DFT results

According to GGA-PBEsol, a kink in the B step (close-packed, with a triangular microfacet) on the (111) surface of Rh in Fm-3m (unreconstructed, from the vicinal (17 19 9) surface with kinks 12.0 Å apart and terraces 7.7 Å wide, mean over the Rh atoms with 9 neighbours within 3.20 Å) has an outward displacement from the bulk position normal to the vicinal surface of -0.05 Å, a mean bond-length relaxation (d − d_bulk)/d_bulk of -1.0 % and an occupied d-band center relative to the Fermi level of -2.63 eV.

At the GGA-PBEsol level, the step along [1-10] on the (110) surface of Ir in No. 225 (average over 7-fold coordinated Ir atoms (neighbors within 3.25 Å) on the stepped (7 7 -1) surface with 13.4 Å wide terraces and unreconstructed single-layer steps) shows an outward displacement from the bulk position normal to the vicinal surface of -0.15 Å, a mean bond-length relaxation (d − d_bulk)/d_bulk of -2.5 % and an occupied d-band center relative to the Fermi level of -2.96 eV.